Calculated properties

compound  symmetry  method  remark  energy relative to the Cc structure [meV/atom]
Au$_{2}$GeSe$_{3}$  #36  PET-MAD-S 1.6 (machine-learned potential)  doubtful: it relaxed to a cell whose proportions differ from the given one's by over 8%  -15.93
Cu$_{2}$GeTe$_{3}$ (copper germanium telluride)  #43  HSE06  doubtful: it includes the strain energy of another functional's geometry  2.89